Formula, System, Method, Bader charge of Ge (mean over 3 atoms 4.3 Å from the defect's centre) [e], Bader charge of Ge (mean over 2 atoms 4.4 Å from the defect's centre) [e], Bader charge of Ge (one atom 6.0 Å from the defect's centre) [e]
germanium (Ge), "substitutional In paired with the F interstitial, experimental lattice constants, q = 0", r2SCAN, 0.01, -0.01, -0.01